Calculated properties

formula & symmetry & theory & cell volume per atom [A^3/atom] \\
\hline
NiZnSi₆N₆ & Fm3̄m & HSE06 & 29 \\
La₂Al₃LuO₉ & P3m1 & BEEF-vdW & 12 \\